Calculated properties

[DFT (PBEsol)] Ta3N5 in Cmcm, (001) surface, 5.1 Å film: average nearest-neighbour interatomic distance = 1.929 Å, separation of the film's two opposite outermost atomic planes = 4.089 Å, separation of the closest pair of atoms = 1.874 Å